Computed values

compound; case; method; remark; ⁶⁷Zn NMR quadrupolar coupling parameter C_Q [MHz]; quadrupole asymmetry parameter η
amorphous InGaZnO4 of low density (5.24 g/cm³); "Zn atom (bonded to 4 O; 3.95 Å from the defect) at an O vacancy holding two H (charge 0; as two H on metals; the missing O was bonded to 2 Ga and 2 Zn; nearest metals Ga at 1.8 Å, Zn at 2.1 Å, Ga at 2.7 Å, Zn at 2.7 Å and Zn at 3.6 Å)"; r²SCAN; "such values missed their lab check; a learned potential made the glass; includes a lasting rearrangement of the glass"; -23.6; 0.86